Computed values

Calculations on C$_{14}$H$_{12}$O$_5$S in P$\bar{1}$, #2 with r2SCAN+rVV10 shifted to the HSE06 gap yield an onset of direct absorption at 1 per μm of 4.02 eV, a theoretical onset above band gap of 0.01 eV, an onset of direct absorption at 10 per μm of 4.02 eV, a direct absorption at 589 nm of 0.00 per μm and an efficiency of an ideal solar cell 0.5 μm thick by direct absorption of 0.0 %. With r2SCAN+U, we obtain for Li3Mn(PO4)2 in C2/c a field gradient Vzz (Mn) of 1.68 ×10²¹ V/m², a field gradient's asymmetry (Mn) of 0.75, a quadrupole coupling size (Mn) of 13.4 MHz, a highest NQR line (Mn) of 3.69 MHz, a field gradient Vzz (P) of -1.68 ×10²¹ V/m² and a field gradient's asymmetry (P) of 0.10.